Simulation summary

r2SCAN+rVV10 gives the band of the symmetric C-H stretch of CH3 bonded to O (2 modes per cell) at the reacting site after the step O-Hf(OMe)3* + H2O → O-Hf(OH)(OMe)2* + MeOH (earlier: Hf(OMe)4 monomer binds at O-H and loses OMe as MeOH) on α-cristobalite SiO2(101) with 4.9 single silanols per nm² (1.6 nm² cell) (remark: such values missed their lab check in r2SCAN+rVV10; the product may have lower forms) a harmonic vibrational frequency (intensity-weighted average) of 2984 cm^-1, an anharmonic vibrational frequency in the Morse approximation of 2852 cm^-1 and a harmonic wavenumber after deuteration (H → D) of 2136 cm^-1.